Compound  Space group  Method  Volume [Å^3/atom]
MnPd₂In  Fm3̄m  SOGGA  16
NaClF₂  C2/m  PBEsol  17
CaLa₂SnN  P4/mmm  TM  25
Ba₃Lu₂O₆  I4/mmm  PBEsol  18